Calculated properties

At the r2SCAN level, cubic Ba₂BiAlO₆ [Fm-3m] shows a calculated band gap of 0.27 eV.